First-principles data

CCSD(T)//ωB97X-D3(BJ) run on dissociative electron capture by gaseous ScCl3(OH2) to give ScCl2(OH2)⁻ and atomic chlorine (remark: not checked against measurements) finished: thermochemical threshold energy at 0 K = 4.47 eV